DFT (PBEsol) predicts that a vanadium dopant on a Ta site in TaRhSi (Pnma) (sublattice concentration 1/8) has a substitution energy of 0.6 eV.
mBEEF predicts that a Se dopant on a S site (SeS) in 1T-titanium(IV) sulfide (sublattice concentration 1/18) (remark: doubtful: it includes the strain energy of another functional's geometry) has a substitution energy of 0.4 eV.
DFT (r2SCAN) gives a Cu dopant on a Ni site (CuNi) (next to 6 Ir, 2 Ni and 4 Zr) in Zr₂Ir₃Ni₃ (Pmmm) (sublattice concentration 1/12) a substitution energy of 0.2 eV.
DFT (PBEsol) predicts that a Se dopant on a Cd site (SeCd) in chalcopyrite cadmium tin arsenide (sublattice concentration 1/8) (remark: doubtful) has a substitution energy of 1.6 eV.